1. GaInB2P4 (P1, no. 1): HSE06 hybrid DFT calculated energy band gap 0.97 eV
2. ZnPtBa (P-6m2, no. 187): HISS calculated energy band gap 0.00 eV
3. MoWS2Te2 (Pm, no. 6), isolated sheet, 1 layer: HSE06 hybrid DFT calculated energy band gap 1.78 eV
4. Zn4CdMgO6(100) slab (C2/m, no. 12), 19.5 Å film: HLE16 calculated energy band gap 2.28 eV
5. Zn2Cd3S5(100) slab (C2, no. 5), 8.9 Å film: HISS calculated energy band gap 2.75 eV
6. TiHfSi4(110) slab (Pmma, no. 51), 7.6 Å film: N12 calculated energy band gap 0.00 eV
7. Cu2ScYO4(11-20) slab (P-3m1, no. 164), 5.0 Å film: HISS calculated energy band gap 3.69 eV
8. FeCa4O5(001) slab (I4/m, no. 87), 9.4 Å film: HSE06 hybrid DFT calculated energy band gap 2.33 eV
9. CaPt3Si (I4mm), (100) surface, 6.0 Å film: HSE06 hybrid DFT calculated energy band gap 0.00 eV
10. SnZrO4 (I-4m2, no. 119): HSE12 calculated energy band gap 5.52 eV
11. Zr3PdHg4 (I4/mmm): r2SCAN meta-GGA calculated energy band gap 0.00 eV
12. AgLiCs2Br4 (P4mm, no. 99): M11 calculated energy band gap 8.14 eV